Computed values

ωB97M-V//ωB97X-D3(BJ) predicts that F⁺ fragment ion production via e⁻ + PbOF2 → PbOF + F⁺ + 2e⁻ in the gas phase (remark: not checked against measurements) has a 0 K thermochemical limit for the reaction of 19.59 eV.
rev-vdW-DF2 predicts that antiparallel (AP) bilayer SnS2 at 50% of the sliding displacement from AbC/AcB to AbC/BaC (ε_biaxial = +2%, registry given bottom first, anions in caps) (remark: not checked against measurements; sensitive to the choice of valence shells) has an energy difference relative to the AbC AcB stacking configuration of 22.35 meV per unit cell and an interlayer distance between facing atomic planes of 3.038 angstrom.
GGA-PBEsol gives substitutional N on the O site (NO) in wurtzite BeO (zero net charge, N↑ − N↓ = 1) a d_N–Be (3 nearest Be) of 1.64 angstrom, a force constant k of the N–Be stretch (3 nearest Be atoms) of 9.2 eV/Å², a separation between nitrogen and its 4th closest neighboring beryllium atom of 1.87 angstrom and a N–Be stretching force constant for the 4th nearest Be atom of 1.0 eV/Å².
r²SCAN on r²SCAN+rVV10 geometries predicts that a surface Al atom (bonded to 6 Ni and 4 Al, and to Se of the adsorbate; level with the adsorbate-free surface's top heavy atom; one of 2 alike) beside reacted H2Se (split into Se (on Al and Ni) and 2 × H (on Ni)) on bare NiAl(110) (coverage 1.08 per nm²) (remark: other products may be lower) has an Al Bader charge (ground state) of 1.68 e and a Bader atomic charge q(Al) in the core-hole final state, hole charge counted of 0.17 e.
RPBE//r²SCAN+rVV10 predicts that the ligand transfer F* + SiCl4 → Cl* + SiFCl3, which hands Cl to a top Hf atom (originally bonded to 5 F and 1 O) on amorphous HfO2 with 6.7 F/nm² (lateral cell area of 1.19 nm²) (remark: r2SCAN+rVV10 missed its lab check on barriers; one patch of a glass that a learned potential made; the surface is metastable, as it has a lower form) has an intrinsic barrier from the adsorbed state of 0.69 eV, a relative energy of the transition state, with the separated reactants as zero of 1.06 eV, an E_a,rev (from the adsorbed products) of 0.67 eV and a largest cumulative energy rise from any state to a later one on the reaction and desorption pathway of 1.06 eV.
LDA on r²SCAN+rVV10 geometries gives a vacancy of O at the 180° domain wall on (010) in polar orthorhombic (Pca21) Hf0.5Zr0.5O2 (with the tetragonal pattern kept and the polar layers in register, cations ordered in planes that alternate along c, at +1% biaxial strain across the polar axis, charge 0, defect at (0.25, 0.75, 0.25) of the non-polar parent's cell, 3-fold O site, one defect per 53 Å² of wall) (remark: not checked against measurements) a defect–domain-wall binding energy (positive = attractive) of 0.051 eV and an abs(ΔE) between the two domains of 0.009 eV.
RPBE on r²SCAN+rVV10 geometries gives TiN(111), with a full layer of O in the places of the next N, and H on one O in three (remark: an idealized termination) an E_vac − E_F of 3.35 eV.
a collision-limit estimate on r²SCAN-D4//PBE0-D3(BJ) predicts that the gas-phase reaction BCl2(NH2) → BCl2 + NH2 (remark: not checked against measurements) has an upper-limit estimate of log10(k_∞ / s⁻¹) at T = 200 °C of -40.1, an upper-limit estimate of log10(k_∞ / s⁻¹) at T = 300 °C of -29.8 and an upper-limit estimate of log10(k_∞ / s⁻¹) at T = 400 °C of -22.6.
r²SCAN predicts that cubic Nb [Im-3m] (under [110] uniaxial tensile stress) has a true stress in tension at 1% strain of 0.42 GPa, a true stress in tension at 1.75% strain of 0.70 GPa and a true stress in tension at 2.5% strain of 0.71 GPa.
r²SCAN + Boltzmann transport with a constant mean free path predicts that half-Heusler MgPdSb (r2SCAN-relaxed structure) (remark: not checked against measurements) has a three-axis-averaged transverse orbital Δρ/ρ(0) at Bℓ = 100 T nm (ℓ the mean free path) of 0.72 %, a three-axis-averaged transverse orbital Δρ/ρ(0) at Bℓ = 1000 T nm (ℓ the mean free path) of 20 %, an orbital Δρ/ρ (B ∥ I, three-axis average, Bℓ = 100 T nm) of 0.83 % and an orbital Δρ/ρ (B ∥ I, three-axis average, Bℓ = 1000 T nm) of 19 %.
PBE0-D3(BJ) predicts that gaseous In(nPr)3 has a r(In-C) between the central atom and the ligand of 2.183 angstrom, a central In atomic charge from intrinsic atomic orbitals of 0.89 e and a QTAIM atomic charge q(In) at the central atom of 1.19 e.
RPBE//rev-vdW-DF2 gives CHCHCCHCH(ads) → CHCHCCH(ads) + CH(ads) on mixed-terminated (Co/Si) CoSi2(110) an activation energy (E_a) relative to the adsorbed reactant state of 1.87 eV.
DD-r²SCAN gives the vacancy–Mg complex (VAl–MgAl) in AlN (most stable geometry for each charge state) (remark: the pair may not be bound; not checked against measurements) a lowest diagonal component of the elastic dipole tensor in its principal axes, for charge state -2 and a Fermi level at the valence band edge (positive if it swells the crystal) of -3.1 eV, an intermediate principal value of the force dipole tensor (elastic dipole, positive for dilation of the crystal) in the -2 charge state, E_F at the valence band top of 21.2 eV and a highest elastic dipole principal value for the defect with charge -2, Fermi level at the top of the valence band (expansion positive) of 24.8 eV.
CCSD(T)//ωB97X-D3(BJ) predicts that gaseous HfCl(OEt) (name: chloro(ethoxo)hafnium) (remark: not checked against measurements; the spin-orbit correction may lower a closed shell slightly too much) has a vertical IP of 7.39 eV, an adiabatic ionisation potential (AIP) of 6.93 eV, a vertical electron affinity (VEA) of 0.50 eV and an EA_adiab of 0.68 eV.
r²SCAN+rVV10 predicts that one CO2 molecule in phosphosilicate glass with one P to eight Si (modelled as Si32P4O74) (at one cell's lowest site, centred 2.64 Å from the nearest atom of the undisturbed glass, closest contact C to O 2.68 Å, at rest) (remark: the glass is a bond-switching model) has a QTAIM charge of the molecule of -0.02 e, a maximum intramolecular bond distance of 1.168 angstrom, a greatest distance moved by any atom of the glass of 0.12 angstrom and a glass strain energy of 0.03 eV.
HSE gives substitutional W on the Ga site (WGa) in beta-Ga2O3 [C2/m] (most stable geometry for each charge state) (remark: not checked against measurements) a variation in defect formation energy with Fermi level at the top of the valence band, charge state +3, isotropic volume change of -1.5% of 121 meV, a variation in defect formation energy with Fermi level at the top of the valence band, charge state +3, isotropic volume change of +1.5% of -124 meV, a strain-induced shift in formation energy under -2% in-plane biaxial strain on (001), q = +3, E_F = E_VBM of 144 meV, a strain-induced shift in formation energy under +2% in-plane biaxial strain on (001), q = +3, E_F = E_VBM of 97 meV, a ΔE^f (q = +3, E_F = E_v, σ ∥ [100], ε = -1%) of -34 meV and a ΔE^f (q = +3, E_F = E_v, σ ∥ [100], ε = +1%) of 35 meV.
LAK on r²SCAN geometries gives an In atom (bonded to 5 O at 2.07 to 2.21 Å) in a-InGaZnO (In:Ga:Zn = 3:1:2) (pristine, quenched model 1) (remark: such values missed their lab check, which had only other elements; a learned potential made the glass) a ¹¹⁵In C_Q of -136 MHz.
r²SCAN predicts that interstitial N2 in amorphous In-Zn-O (In:Zn = 1:2) (charge 0, as an N2 molecule, with N bonded to no metal, and N bonded to Zn at 2.29 Å) (remark: a learned potential made the glass) has an internuclear separation of the bonded N–N pair of 1.101 angstrom, a highest harmonic frequency from a partial Hessian of the defect atoms only of 2286 1/cm and a mean Bader charge on those nitrogen atoms of -0.10 e.
LAK on r²SCAN geometries gives an O atom (bonded to 3 In and 1 Zn; 3.09 Å from the defect) at an O vacancy holding one H (charge -1; as H on metal; the missing O was bonded to 2 In and 1 Zn; nearest metals Ga at 1.1 Å, Zn at 1.8 Å, Zn at 2.0 Å, In at 3.3 Å and Zn at 3.4 Å) in a-InGaZnO (In:Ga:Zn = 3:1:1) (remark: such values missed their lab check; a learned potential made the glass; it may ionize in a larger cell; metals trap two of the electrons, and in HSE06 such forms are almost never as stable as charge +1) a ¹⁷O quadrupolar coupling constant C_Q of 3.05 MHz.
ωB97X-D3(BJ) predicts that the product complex of the gas-phase protolysis PtCl2(CO)2 + HCOOH → Pt(HCOO)Cl(CO)2 + HCl (singlet) has a H-Cl bond distance (bond that forms during the reaction) of 1.31 angstrom and a H-Cl Mayer bond order (bond formed by the reaction) of 0.91.
r²SCAN gives B substituting for Si at the Σ5 (310)[001] symmetric tilt grain boundary in fluorite NiSi2 (substituting for Si 2.1 Å from the boundary plane, one solute atom per 0.92 nm²) (remark: not checked against measurements) an impurity segregation energy with respect to a substitutional lattice site in bulk NiSi2 (negative if bound) of -0.56 eV.
r²SCAN-D4//ωB97X-D3(BJ) gives the gas-phase electron-impact dissociative ionization e + AlCl(NiPr2) → AlCl⁺ + NiPr2 + 2e (remark: not checked against measurements) a 0 K thermochemical limit for the reaction of 10.92 eV.
r²SCAN predicts that an O atom (bonded to 1 In and 2 Ga; 3.28 Å from the defect) at interstitial H (charge +1; as a hydroxyl; nearest metals Ga at 2.4 Å, Ga at 2.4 Å, Zn at 2.4 Å, Ga at 2.7 Å and Zn at 2.9 Å) in a-InGaZnO (In:Ga:Zn = 1:2:1) (remark: such values missed their lab check; a learned potential made the glass) has a ¹⁷O quadrupolar coupling constant C_Q of 5.60 MHz and an EFG tensor asymmetry of 0.53.
r²SCAN+rVV10 gives one Li atom on free-standing pristine monolayer 1H-MoTe2 (at the transition state for passing through) a vertical distance from the sheet midplane of 1.15 angstrom, an atoms-in-molecules (AIM) charge on Li of 0.80 e, a Hirshfeld spin moment of Li of 0.02 μB, a total magnetization of 1 μB, a minimum Li–Te separation of 2.33 angstrom and a minimum Li–Mo separation of 2.52 angstrom.
r²SCAN + harmonic transition-state theory predicts that interstitial P diffusion in cubic Cu [Fm-3m] (P2 pressure of 1 bar, dilute limit assumed, compound phases excluded) (remark: not checked against measurements) has a common logarithm of the permeability coefficient in atoms per metre per second at 100 °C of -10.0, a common logarithm of the permeability coefficient in atoms per metre per second at 400 °C of 2.6 and a common logarithm of the permeability coefficient in atoms per metre per second at 800 °C of 8.4.
GGA-PBEsol gives cubic Si [Fd-3m] (uniaxial tension along [100] superimposed on a constant hydrostatic tensile stress of 2 GPa, other stress components relaxed, stress and strain relative to the hydrostatic state) (remark: not checked against measurements) an ideal tensile strength (ITS, first local maximum in true stress) of 24.8 GPa and an engineering strain corresponding to the ideal tensile strength of 25 %.
r²SCAN gives a Zn atom (neighbours O at 1.96, 2.00 and 2.12 Å; H at 1.57 Å; nearest metal Zn at 2.73 Å; 1.57 Å from the defect) at an O vacancy holding two H (charge 0; as two H on metals; the missing O was bonded to 1 Ga and 3 Zn; nearest metals Zn at 2.0 Å, Zn at 2.1 Å, Ga at 2.6 Å, Zn at 2.8 Å and Zn at 3.3 Å) in a-InGaZnO (In:Ga:Zn = 1:3:6) (remark: not checked against measurements; a learned potential made the glass; with the core hole its sign may differ) an initial-state ΔBE(Zn 1s) vs. the Zn mean in the defect-free film of 1.14 eV and a ΔE_B(Zn 1s, initial state) with respect to the same site in the defect-free cell of 0.75 eV.
CCSD(T)//ωB97X-D3(BJ) predicts that gaseous SiFCl2 (name: dichlorofluorosilyl radical) has an adiabatic ionisation potential (AIP) of 8.12 eV and an EA_adiab of 2.79 eV.
HSE06-D3(BJ)//r²SCAN+rVV10 gives the reaction PH3(g) → PH2* + H* (dissociative adsorption; PH2 goes to the Si atom and H to the Ge atom) at two neighbouring rebonded atoms at a step's foot (bare Si and bare Ge) on stepped Si(001)-(2×1) with rebonded SB steps, H-terminated except at the reaction site (4.73 nm² slab cell) (remark: not checked against measurements) an E_ads of the unreacted molecule (negative = bound) of -1.32 eV and a reaction energy with the separated reactants as the zero of energy, to the product of -2.38 eV.
transition-state theory on r²SCAN+rVV10 predicts that the reaction [C5H7O2]* + HfCl4 → Cl* + [C5H7O2]HfCl3* at a full inhibitor layer of acetylacetone (enol) (bound by Hacac → C5H7O2* + ½ H2; 2.7 per nm²), less one molecule per cell, on clean cobalt (0001) surface (A = 1.47 nm², P = 10 Pa) (remark: not checked against measurements; a higher saddle may lie on the way; from a constrained structure, not a true saddle; the product can fall back, so it assumes a further step that takes 1 s; with estimated vibrations) has a log10(r_net / s⁻¹) per site at 150 °C, competing reactions neglected of -1.5, a log10(r_net / s⁻¹) per site at 250 °C, competing reactions neglected of -1.0 and a log10(r_net / s⁻¹) per site at 350 °C, competing reactions neglected of -0.6.
HSE06 on r²SCAN+rVV10 geometries gives polar orthorhombic (Pca21) HfO2 with Nd on 12.5% of the cation sites and compensating vacancies on 3.12% of the O sites (stress-free, one quasi-random Hf28Nd4O62 cell, uniform polarization reversal with oxygen crossing the cation planes, through Pbcm) (remark: the polar phase is strongly distorted; includes an atom's hop to another site; 4f levels left out) a calculated energy band gap (at the transition state) of 4.66 eV.
LAK + Boltzmann transport with a constant mean free path predicts that cubic Ca3Ag8 [Im-3m] (r2SCAN-relaxed structure) (remark: the same calculation in r2SCAN missed its lab check) has a Hall carrier concentration n_H at 295 K (from the magnitude of the mean R_H) of 1.39 ×10²² cm⁻³ and a Hall mobility at 295 K divided by the mean free path in nm of 2.30 cm²/(V s).